{"compound": "silicon vacancy (V_Si) in the vicinity of the Si(110)-SiO2 interface", "system": "4.7 Å on the Si side of interface 1, site bonded to 4 Si atoms", "method": "r²SCAN", "remark": "one site in one model; one charge is only metastable; the same calculation in HSE06 missed its lab check", "thermodynamic charge-state transition energy (-1/-2) from the top of the silicon valence band [eV]": 0.82}
{"compound": "O vacancy near the interface in HfO2/SiO2/Si(110)", "system": "in the a-HfO2 film, 0.9 Å past its first interface with SiO2 (interface 2 of the stack), site's bonded neighbours: 3 Hf", "method": "HISS", "remark": "one site in one model; a metastable level in HSE06; the same calculation in HSE06 missed its lab check", "thermodynamic charge-state transition energy (+1/0) from the top of the silicon valence band [eV]": 0.85}